CaCo2GeSi (I4mm)
functional: r2SCAN meta-GGA
volume: 15 Å³ per atom

K₃In₄Br₈ (C2/m)
functional: r²SCAN+rVV10
formation energy: -1.2 eV per atom

Ba₂Cu₂USe₅ (C2/m)
functional: r²SCAN+rVV10
band centre from the valence band top (filled shells, U 5f): -0.84 eV
electrons per atom (filled shells, Se 4p): 4.9
band centre from the valence band top (filled shells, Se 4p): -3.08 eV

AgSbCl₆ (C2/m)
functional: r²SCAN+rVV10
electrons per atom (filled shells, Ag 4d): 9.8
band centre from the valence band top (filled shells, Ag 4d): -2.22 eV
electrons per atom (filled shells, Sb 5s): 1.3
band centre from the valence band top (filled shells, Sb 5s): -11.08 eV
electrons per atom (filled shells, Sb 5p): 2.2
electrons per atom (filled shells, Cl 3p): 5.4

Ca₃LaPt₈ (R3m)
functional: r2SCAN meta-GGA
permittivity at 633 nm (ε1): -3.6
permittivity at 633 nm (ε2): 20

Mg₂CrTa₂O₈ (P1̄)
functional: r²SCAN+U
nearest neighbours (Ta–O): 1.82 Å
nearest neighbours (Mg–O): 1.98 Å
nearest neighbours (Cr–O): 2.00 Å

C₁₃H₁₅ClMoO₃ (P1̄)
functional: r²SCAN+rVV10
quadrupole coupling size (Cl): 36.2 MHz
highest NQR line (Cl): 18.1 MHz

K₂SnSe₃ (P1̄)
functional: r²SCAN+rVV10
electrons per atom (filled shells, K 3p): 6.0
band centre from the valence band top (filled shells, K 3p): -12.98 eV
electrons per atom (filled shells, Sn 5s): 1.2
band centre from the valence band top (filled shells, Sn 5s): -7.49 eV
electrons per atom (filled shells, Sn 5p): 2.1
electrons per atom (filled shells, Se 4p): 4.8

Ba₅Ge₃ (P4/ncc)
functional: r2SCAN meta-GGA
colour CIELAB (L*): 73
colour CIELAB (a*): -1
colour CIELAB (b*): 2
colour CIELAB (C*): 2

Sr2LaZn9 (R-3m)
functional: r2SCAN meta-GGA
quadrupole coupling size (La): 38.9 MHz
highest NQR line (La): 8.33 MHz

LaAu₂InGe (P4/nmm)
functional: r2SCAN meta-GGA
plasma frequency: 4.79 eV
rms Fermi velocity: 7.61 ×10⁵ m/s
resistivity times mean free path: 17.5 ×10⁻¹⁶ Ω m²
lowest plasma frequency: 4.61 eV
highest plasma frequency: 4.87 eV
resistivity times mean free path along best axis: 16.4 ×10⁻¹⁶ Ω m²

Ru₅ZnAl₆ (Immm)
functional: r2SCAN meta-GGA
interband ε2 (0.5 eV): 42
interband ε2 (0.75 eV): 37
interband ε2 (1 eV): 26
interband ε2 (1.25 eV): 22
interband ε2 (1.5 eV): 21
interband ε2 (2 eV): 18

Ni₂CoAl (I4/mmm)
functional: r2SCAN meta-GGA
reflectance (450 nm): 61 %
reflectance (550 nm): 62 %
reflectance (633 nm): 63 %
reflectance (650 nm): 63 %

Sr₂LaPd₄Ge₄ (Immm)
functional: r2SCAN meta-GGA
elastic constant (C11): 108 GPa
elastic constant (C12): 54.6 GPa
elastic constant (C13): 63.3 GPa
elastic constant (C22): 139 GPa
elastic constant (C23): 80.4 GPa
elastic constant (C33): 149 GPa

UFe2Ge2 (I4/mmm)
functional: r2SCAN meta-GGA
states at the Fermi level per eV per atom of its element (U 6d): 0.43
states at the Fermi level per eV per atom of its element (U 5f): 0.94
states at the Fermi level per eV per atom of its element (Fe 3d): 0.57
states at the Fermi level per eV per atom of its element (Ge 4s): 0.014
states at the Fermi level per eV per atom of its element (Ge 4p): 0.15

LaY₂As₃ (P3̄m1)
functional: r²SCAN+rVV10
interband ε2 (3 eV): 9.2
interband ε2 (5 eV): 9.6

MgPdIn₄ (Cmcm)
functional: r2SCAN meta-GGA
formation energy: -0.3 eV per atom

LiIrAl₂ (Fm3̄m)
functional: r2SCAN meta-GGA
states at the Fermi level: 0.37 per eV per atom

antifluorite Li₂Te
functional: HSE06 hybrid DFT
calculated band gap: 3.2 eV

Mg₂Au₄ZnSn (R3̄m)
functional: r2SCAN meta-GGA
nearest neighbours (Au–Zn): 2.70 Å
nearest neighbours (Mg–Au): 2.72 Å
nearest neighbours (Au–Sn): 2.92 Å

Ba2CaOsO6 (Fm-3m)
functional: r2SCAN meta-GGA
sizes of spin moments (with spin-orbit coupling, Os): 0.85 μB
net spin moment (with spin-orbit coupling): 1.92 μB per formula unit

ScFe₂Ga (Pmma)
functional: r2SCAN meta-GGA
mean Bader charge (Sc): 1.51 e
mean Bader charge (Fe): -0.36 e
mean Bader charge (Ga): -0.79 e

C4H9N7 (P21/m)
functional: r²SCAN+rVV10
mean Bader charge (C): 0.29 e
mean Bader charge (H): 0.26 e
mean Bader charge (N): -0.50 e

Zr4Rh3Pt (Pm)
functional: r2SCAN meta-GGA
mean Bader basin volume (Zr): 13.8 Å³
mean Bader basin volume (Rh): 22.3 Å³
mean Bader basin volume (Pt): 24.5 Å³

V₁₂Sn₃As (Pmmm)
functional: r2SCAN meta-GGA
electrons per atom (filled shells, As 4s): 1.5
band centre from the Fermi level (filled shells, As 4s): -12.41 eV
electrons per atom (filled shells, As 4p): 3.8
band centre from the Fermi level (filled shells, As 4p): -4.73 eV

C₃H₅KN₄O₃S (P2₁/c)
functional: r²SCAN+rVV10 shifted to the HSE06 gap
refractive index at 589 nm (at 20° from a): 1.55
refractive index at 589 nm (along b): 1.65
refractive index at 589 nm (at 39° from c): 1.67

La2Rh4Ge3 (Cmce)
functional: r2SCAN meta-GGA
plasma frequency: 2.52 eV
rms Fermi velocity: 3.23 ×10⁵ m/s
resistivity times mean free path: 27.1 ×10⁻¹⁶ Ω m²
lowest plasma frequency: 2.03 eV
highest plasma frequency: 2.87 eV
resistivity times mean free path along best axis: 22.5 ×10⁻¹⁶ Ω m²

Ca₂Rh₂Zn₁₅ (R3̄m)
functional: r2SCAN meta-GGA
reflectance (450 nm): 63 %
reflectance (550 nm): 65 %
reflectance (633 nm): 68 %
reflectance (650 nm): 69 %

Li2CuNiO4 (C2/c)
functional: HSE06 hybrid DFT
calculated band gap: 2.0 eV

CoRh6Ir5 (Immm)
functional: r2SCAN meta-GGA
volume: 14 Å³ per atom

ScW (P4/nmm)
functional: r2SCAN meta-GGA
electrons per atom (filled shells, Sc 3d): 1.8
band centre from the Fermi level (filled shells, Sc 3d): -1.30 eV
electrons per atom (filled shells, W 5d): 5.1
band centre from the Fermi level (filled shells, W 5d): -2.11 eV

Sr₃Ga₂Ge₄ (C2/m)
functional: r2SCAN meta-GGA
field gradient Vzz (Ga): 1.19 ×10²¹ V/m²
field gradient's asymmetry (Ga): 0.23
quadrupole coupling size (Ga): 4.93 MHz
highest NQR line (Ga): 2.49 MHz